{"formula": "O vacancy that has trapped two H in amorphous In–Ga–Zn oxide of composition In:Ga:Zn = 2:1:2", "xc": "HISS", "remark": "a learned potential made the glass; not checked against measurements", "standard deviation of the easiest single hop's barrier height over sites, for H hopping from metal to metal in charge state 0 [eV]": 0.14}